Computed values

Si vacancy with added H near the interface of nitrided SiO2 on 4H-SiC(11-20), depth 2.2 Å in 4H-SiC, interface 1 by HISS (remark: one site in one model; the same calculation in HSE06 missed its lab check) → thermodynamic charge-state transition energy (-1/-2) measured from the valence band top of 4H-SiC 2.66 eV, thermodynamic charge-state transition energy (-2/-3) measured from the valence band top of 4H-SiC 3.32 eV